| Crystal | Symmetry | System | Functional | MLIP migration energy for vacancy-mediated Li diffusion along the most favorable pathway [eV] |
|---|---|---|---|---|
| Li3BN2 | I41/amd | ion: Li, by: vacancy, directions: 1 | a learned potential (on structures that it relaxed and DFT didn't) | 0.35 |